| compound | symmetry | method | calculated mismatch between the optical gap and 2.1 eV [eV] |
|---|---|---|---|
| barium lutetium vanadium oxide Ba2LuVO6 | Fm-3m, no. 225 | derived from G0W0 with the Bethe-Salpeter equation (from r2SCAN) | 0.20 |
| lanthanum niobium oxide LaNb3O6 | R32, no. 155 | derived from G0W0 with the Wannier-Mott model (from r2SCAN) | 0.42 |